the gas-phase protolysis RhF6 + H2O2 → Rh(OOH)F5 + HF by r2SCAN-D4//ωB97X-D3(BJ) (remark: the same calculation in ωB97M-V missed its lab check on transition metals' reaction enthalpies; spin-contaminated; a ground state's spin is unsure; a species has a lower, rearranged form) → Δ_rH(298 K) -89.0 kJ mol⁻¹
diamond-cubic Ge, C_{Ge}–N_{Ge} complex, net spin moment: 1 μB for charge 0, 0 μB for charge -1 by DD-r2SCAN (remark: such barriers missed their lab check, and real ones can be far lower) → classical electron-capture energy barrier from the crossing of the configuration-coordinate curves, initial charge 0 0.21 eV, Marcus barrier height for electron trapping at the defect with charge 0 0.14 eV, hole capture barrier from Marcus theory (initial charge state -1) 0.11 eV
bare rutile TiO2(110), ordered monolayer of the carboxylic acid C9H18O2 (R-COOH → RCOO* + H*, R = octyl, H* on a surface anion), 3.49 molecules per nm², 2 per cell by r2SCAN+rVV10 on rev-vdW-DF2 geometries (remark: not checked against measurements; sensitive to the slab's thickness) → monolayer formation energy per molecule from the uncoated substrate and the vapor (negative values favorable) -2.36 eV
CH_Se in free-standing monolayer 1T-HfSe2 by dielectric-dependent range-separated hybrid r2SCAN (remark: a shallow level, mostly set by the cell's size; depends on the cell's size; such values missed their lab check) → acceptor ionization energy (0/1-) 0.54 eV, (0/1-) level's depth below the conduction band minimum 1.52 eV, charge-state transition energy E(0/-1) on the absolute vacuum scale -5.95 eV
Si(100)-2×1 fully terminated by H–Si–Si–H dimers, reaction Si-H* + In(acac)3 → Si-In(acac)2* + Hacac (ligand exchange on a hydrogen-ended surface), 1.18 nm² supercell by transition-state theory on rev-vdW-DF2//r2SCAN+rVV10 (remark: not checked against measurements; crowded by its periodic images) → base-10 logarithm of the forward reaction rate constant (s⁻¹) from the adsorbed complex at 100 °C -7.0, base-10 logarithm of the forward reaction rate constant (s⁻¹) from the adsorbed complex at 200 °C -2.8, base-10 logarithm of the forward reaction rate constant (s⁻¹) from the adsorbed complex at 300 °C 0.0, base-10 logarithm of the forward reaction rate constant (s⁻¹) from the adsorbed complex at 400 °C 1.9
SiF3-NHSiH3 + H3PO4 reaction in water (Si–N bond breaking, silicon nitride cluster model), no explicit water beyond the model, etchant concentration 1 mol·L⁻¹, associative mechanism by ωB97M-V/SMD//B3LYP-D4 (remark: this method missed its lab check) → electronic energy of the reactant complex relative to the isolated reactants -22.2 kJ mol⁻¹, E_el(INT1, adduct) − E_el(separated reactants) -40.2 kJ mol⁻¹, electronic energy of the second transition state (hydrogen transfer) with respect to the isolated reactants -19.6 kJ mol⁻¹, INT2 (adduct) electronic energy relative to infinitely separated reactants -76.9 kJ mol⁻¹, third-transition-state electronic energy ΔE measured from the isolated reactants (Si–N bond scission accompanied by H transfer) -27.7 kJ mol⁻¹, electronic energy change from the isolated reactants to the product complex -80.7 kJ mol⁻¹
HfO2 (polar orthorhombic Pca2₁) doped with La on 6.25% of the cation sublattice and charge-balanced by vacancies on 1.56% of O sites, (111) film, in-plane biaxial strain +2%, a single quasi-random Hf30La2O63 configuration, best (lowest) unconstrained path found for reversing P in 32 f.u. by DFT (PBEsol) (remark: not checked against measurements) → ferroelectric switching barrier 33.1 meV per formula unit
Al3Ir [P63/mmc], free-standing 1.6 nm diameter [2-1-10] nanowire, 56 atoms per repeat, as Al42Ir14, 300 K, current along the wire by PBEsol on rescaled r2SCAN geometries (remark: not checked against measurements; partly reconstructed from the ideal cut; a slightly lower magnetic state may exist) → ballistic conductance G with a rigid -0.2 eV shift of the Fermi level 8.75 G₀, ballistic conductance G with a rigid -0.1 eV shift of the Fermi level 7.60 G₀, ballistic conductance G with a rigid +0.1 eV shift of the Fermi level 8.06 G₀, ballistic conductance G with a rigid +0.2 eV shift of the Fermi level 9.09 G₀
PtAl2 [Fm-3m], CaF2-type, [111] compression, all other stresses relaxed to zero by DFT (PBEsol) (remark: past the first instability in r2SCAN) → compressive Cauchy stress at a compressive strain of 8% 10.9 GPa, compressive Cauchy stress at a compressive strain of 10% 13.6 GPa, compressive Cauchy stress at a compressive strain of 12% 16.3 GPa, compressive Cauchy stress at a compressive strain of 14% 18.9 GPa, compressive Cauchy stress at a compressive strain of 16% 20.7 GPa, compressive Cauchy stress at a compressive strain of 18% 22.5 GPa
interstitial H in amorphous In-Ga-Zn oxide (In:Ga:Zn = 4:1:1), 174-atom sample no. 5, Fermi level at the conduction band minimum, against ½H2 by HISS (remark: a learned potential made the glass; not checked against measurements; includes a lasting rearrangement of the glass) → E_form at the most stable site (OH beside 2 trapped e⁻, q = -1) 0.07 eV
RuO4* dissociation to RuO3* + O* on Si/Ru(10-15) with 5.9 Si atoms/nm², surface cell area 1.35 nm² by optB88-vdW//rev-vdW-DF2 (remark: the same calculation in rev-vdW-DF2 missed its lab check on clean surfaces' barriers; the barrier may be far too high, as the top wasn't joined to the reactant; no saddle, as the path falls straight to the products) → energy barrier of the proposed pathway from the adsorbed reactant 0.40 eV, E_max(proposed path) − E(gas-phase reactant) -6.29 eV
SiHCl2* → SiHCl* + Cl* on the Si-terminated tetragonal MoSi2(112) surface by harmonic transition-state theory on rev-vdW-DF2 (remark: this method missed its lab check on barriers; no saddle, as the path falls straight to the products) → log₁₀ of the forward rate constant k_f (s⁻¹) at 200 °C 9.7, log₁₀ of the forward rate constant k_f (s⁻¹) at 300 °C 10.1, log₁₀ of the forward rate constant k_f (s⁻¹) at 400 °C 10.4, log10 of the site-normalized backward rate constant in s⁻¹ at unit coverages, 300 °C 6.9
monoclinic HfO2 [P21/c], Nb on Hf's site next to Sc on Hf's site, charge -1, spin 1/2, about C1 symmetry by DD-PBE0 on HSE06 geometries → sum of Hf atomic spin populations 0.03 electrons, sum of Nb atomic spin populations 0.77 electrons, sum of O atomic spin populations 0.19 electrons, sum of Sc atomic spin populations 0.00 electrons
BN [F-43m], vacancy of B next to interstitial H, charge -1, spin 1/2, about Cs symmetry, nucleus: N with 4 B at 1.56 to 1.58 Å, 2.43 Å from the atom with the most spin by PBEsol on HSE06 geometries → ¹⁴N Fermi contact hyperfine constant 5.42 MHz, ¹⁴N anisotropic hyperfine constant b (A∥ = a + 2b) 2.25 MHz, C_Q(¹⁴N) 0.10 MHz, Voronoi spin population of the atom 0.036 electrons
amorphous InGaZnO_x (In/Ga/Zn molar ratio 1/4/1), O atom (bonded to 1 In, 2 Ga and 1 Zn; to 1 In, 1 Ga and 1 Zn without the defect; 2.89 Å from the defect) at an O vacancy holding one H (charge -1; as H on metal; the missing O was bonded to 1 In, 1 Ga and 2 Zn; nearest metals Zn at 1.9 Å, Zn at 2.0 Å, Ga at 2.2 Å, In at 2.2 Å and Ga at 3.4 Å) by LAK on r2SCAN geometries (remark: such values missed their lab check; a learned potential made the glass; metals trap two of the electrons, and in HSE06 such forms are almost never as stable as charge +1; includes a lasting rearrangement of the glass) → oxygen-17 quadrupolar coupling C_Q 2.76 MHz
InGaZnO4 in a low-density amorphous state at 5.53 g/cm³, O atom (bonded to 2 Ga and 1 Zn; 3.70 Å from the defect) at two interstitial H from a split H2 (charge 0; as one H on metal and a hydroxyl; the metals nearest to either H are Zn at 1.6 Å, Ga at 2.4 Å, Zn at 2.5 Å, Ga at 2.6 Å and Zn at 2.7 Å) by DFT (r2SCAN) (remark: not checked against measurements; a learned potential made the glass; with the core hole its sign may differ) → initial-state O 1s core-level shift (CLS) from the mean O binding energy in the defect-free film -0.24 eV, initial-state contribution to the O 1s binding energy shift, referenced to the same atom with no defect present 0.16 eV
an O vacancy near the interface of SiO2 on Si0.75Ge0.25(001) strained to Si, 2.0 Å into the amorphous SiO2 from interface 1, total charge +1, reaction: among the atoms of Si-H-Si, a step that breaks Si-H and forms Si-Si and O-H by DFT (r2SCAN) (remark: one path at one site in one model; a more direct path may be much lower; not checked against measurements) → forward barrier height 2.71 eV
reaction Si3H8* → SiH3SiH2* + SiH3* on Si-terminated PtSi(011) (axes b < a < c) precovered with 3.8 CH3 per nm², surface cell area 1.58 nm² by harmonic transition-state theory on r2SCAN+rVV10//rev-vdW-DF2 (remark: the same calculation in rev-vdW-DF2 missed its lab check on clean surfaces' barriers) → log₁₀ of the forward rate constant k_f (s⁻¹) at 200 °C 6.3, log₁₀ of the forward rate constant k_f (s⁻¹) at 300 °C 7.3, log₁₀ of the forward rate constant k_f (s⁻¹) at 400 °C 7.9, log10 of the site-normalized backward rate constant in s⁻¹ at unit coverages, 300 °C -7.3, log10 of the reactive uptake coefficient at 300 °C, excluding site blocking by the layer -4.7
4H-SiC(0001):H (1 H per top Si), band of the rock of CH3 bonded to N (mixed with the antisymmetric deformation of CH3 bonded to N; the highest in wavenumber of 3 such; 3 modes per cell) at the reacting site after the step Si-H* + Hf(NMe2)4 → Si-Hf(NMe2)3* + HNMe2, cell area 1.0 nm² by r2SCAN+rVV10 (remark: the product may have lower forms) → harmonic vibrational frequency of the band's lowest mode 1273 cm^-1, position of the band's highest-lying mode in the harmonic approximation 1277 cm^-1
gas-phase CH4 activation by NiCl2 through oxidative addition to yield NiH(CH3)Cl2 by transition-state theory with Eckart tunneling on r2SCAN-D4//ωB97X-D3(BJ) (remark: the same calculation in ωB97M-V missed its lab check on rates; needs a change of spin, so may be far slower; may be far slower at low pressure; a path in another spin may be far faster) → common logarithm of the limiting high-pressure second-order rate constant in cm³/(molecule·s) at 100 °C via the triplet pathway -40.3, common logarithm of the limiting high-pressure second-order rate constant in cm³/(molecule·s) at 200 °C via the triplet pathway -33.8, common logarithm of the limiting high-pressure second-order rate constant in cm³/(molecule·s) at 300 °C via the triplet pathway -29.6, common logarithm of the limiting high-pressure second-order rate constant in cm³/(molecule·s) at 400 °C via the triplet pathway -26.6
amorphous SiO2 surface bearing 1.4 free OH groups per square nanometer, etch step (*O)2SiF2 + HF(g) + NH3(g) → (*O)SiF3 + *OH + NH3(g) (HF breaking the Si-O back bond, with NH3 as the proton's relay; once the site has reacted with 1 HF), at the Si atom initially bonded to two F (1.58, 1.58 Å) and two O (1.59, 1.61 Å), 1.59 Å bond cleaved, 1.45 nm² surface cell by transition-state theory on HSE06-D3(BJ)//r2SCAN+rVV10 (remark: r2SCAN+rVV10 missed its lab check on barriers; a barrierless path may exist; one patch of a glass that a learned potential made; one site of one small amorphous model; other bonds change too; the products lie above the transition state; the saddle may be that of another motion; the surface is metastable, as it has a lower form) → log₁₀(k / 1 s⁻¹), barrier crossing from an intermediate, T = 25 °C 2.9, log₁₀(k / 1 s⁻¹), barrier crossing from an intermediate, T = 250 °C 7.8, log₁₀(k / 1 s⁻¹), barrier crossing from an intermediate, T = 600 °C 10.5
reaction of Sn(OH)F2–OSn(OH)3 (model compound for SnO2) with HF and the H3O⁺ ion that cleaves the Sn–O linkage in water, via initial addition of the incoming ligand to the metal, 1 M etchant as a preformed complex, 3 added explicit waters by r2SCAN-D4/SMD//B3LYP-D4 (remark: this method missed its lab check; includes the metal's uptake of water; the metal may hold too few waters; forms with a further bridge, which can be much lower, were left out) → free energy of the pre-reaction complex with respect to the isolated reactants at 25 °C -162.3 kJ mol⁻¹, Gibbs free energy of the intermediate (bond intact, new non-water ligand on the metal) relative to the separated reactants at 25 °C -188.2 kJ mol⁻¹, ΔG of TS2 vs. separated reactants (Sn–O cleavage, 25 °C) -119.4 kJ mol⁻¹, ΔG of the product complex vs. separated reactants (25 °C) -179.2 kJ mol⁻¹
decomposition of adsorbed Ru(CH2C(CH)CH2)(CO)3 to adsorbed Ru(CO)3 and CH2C(CH)CH2 species on the Al/Ru-terminated (110) surface of RuAl by r2SCAN+rVV10//rev-vdW-DF2 (remark: this method puts whole depositions too far uphill; a ligand is bound by another atom than usual; the slab's lower magnetic state isn't used) → reaction energy relative to isolated adsorbed species, without coadsorbate interactions 0.34 eV
hydroxylated w-ZnO(0001) with a bridging OH coverage of 5.6 nm⁻², C atom (in C4H10Al; bonded to 2 H, C and Al; C-C 1.54 Å, C-Al 1.97 Å) of reacted AlEt3 (split into C4H10Al (on O) and C2H5 (on Zn)), surface coverage 0.92 nm⁻² by r2SCAN ΔSCF on r2SCAN+rVV10 geometries (remark: its lab check passed, but had no case like this; the slab has an unscreened polarization field; the slab's own field lowers the top's lines by roughly 0.2 eV against the substrate's; other products may be lower) → C 1s binding energy (referenced to the vacuum level of the adsorbate-free surface, calibrated to one measured line) 286.69 eV
gaseous [TaCl5]2, name: tantalum pentachloride dimer by G0W0@ωB97X-D3(BJ)//ωB97X-D3(BJ) (remark: not checked against measurements) → ionisation energy of occupied level 7, counted from the highest, degenerate levels grouped 13.8 eV, ionisation energy of occupied level 8, counted from the highest, degenerate levels grouped 13.9 eV, ionisation energy of occupied level 9, counted from the highest, degenerate levels grouped 14.4 eV, ionisation energy of occupied level 10, counted from the highest, degenerate levels grouped 14.4 eV, ionisation energy of occupied level 11, counted from the highest, degenerate levels grouped 14.6 eV, ionisation energy of occupied level 12, counted from the highest, degenerate levels grouped 15.0 eV
WO3 with an amorphous structure, reaction W-O + HBr → W-Br + H-O of one molecule with one W-O bond, at one typical W–O bond of length 1.69 Å, with 5 O on the attacked W and 1 W on the leaving O by r2SCAN+rVV10 (remark: a learned potential made the glass; its cells are open ones, with large voids; the attacked bond doesn't fully break) → ZPE correction to the TS energy (relative to the gas-phase molecule and the empty glass) 0.06 eV, zero-point contribution to the energy of reaction (referenced to the isolated molecule and pristine glass) 0.13 eV
Ta2AlC [P6_3/mmc], point defect Si_{i} by PBEsol on r2SCAN geometries (remark: not checked against measurements) → solution energy of Si relative to bulk Si 1.68 eV
RuTi [Pm-3m], vacancy-assisted calcium migration, Ca on an Ru site next to an Ru vacancy, the lowest-energy complex having Ca shifted to Ti's site, μ limits set by elemental references or spontaneous vacancies, other phases excluded by DFT (r2SCAN) (remark: this method missed its lab check; a structure wasn't relaxed in its final electronic state; may not be converged with the cell's size; an upper bound; diffusion in real samples may be far faster) → diffusion activation energy at the equilibrium vacancy concentration under Ru-rich conditions 6.81 eV, diffusion activation energy at the equilibrium vacancy concentration under Ti-rich conditions 5.12 eV
bixbyite In2O3 [Ia-3], Mo on In's site next to interstitial O, charge 0, spin 1/2, on the In site with 6 O at a mean 2.19 Å, about C1 symmetry, nucleus: Mo with 7 O at 1.80 to 2.38 Å, part of the defect and with the most spin by PBEsol on HSE06 geometries (remark: not checked against measurements) → ⁹⁵Mo quadrupolar coupling constant C_Q -7.12 MHz
C absorbed interstitially just beneath the NiSi(010) surface with Ni/Si termination, lattice parameters ordered b < a < c, 1.7 atoms nm⁻² C, minimum-energy site 2.15–4.3 Å into the slab by r2SCAN+rVV10 on rescaled rev-vdW-DF2 geometries (remark: the same calculation in rev-vdW-DF2 missed its lab check on pure metals; metastable, as a structure with a displaced host atom lies lower) → absorption energy E_abs (C from gaseous CH4 minus 2 H2, negative values exothermic) 3.93 eV, relative energy vs. surface C 2.10 eV
TaN(100) (cubic, clean, distorted), W atom (bonded to 5 Cl, and to N and 2 Ta of the surface) of intact adsorbed WCl5, surface coverage 0.65 nm⁻² by r2SCAN ΔSCF on r2SCAN+rVV10 geometries (remark: not checked against measurements; the thin slab distorts; the surface is metastable, as it has a lower form; the slab is probably too thin, so it may be 0.4 eV off; less sure for a transition metal in a compound) → shift in W 4f7/2 core ionisation energy (binding energy plus adsorbate-free surface work function) relative to tungsten attached to 6 F in WF6 gas -10.61 eV, W 4f7/2 binding-energy shift excluding final-state relaxation, with the pre-adsorption surface work function added (reference: W bonded to 6 F in gas-phase WF6) -6.24 eV, final-state (FS) term of the W 4f7/2 CLS (ref. W bound to 6 F in WF6 gas, adsorbate-free surface WF added) -4.37 eV
Co [Fm-3m], (301) surface plane, off-cut from (100), not reconstructed by LDA on rescaled PBEsol geometries (remark: not checked against measurements) → work function 4.78 eV [experiment: Co (fcc, Fm-3m): work function = 5 eV]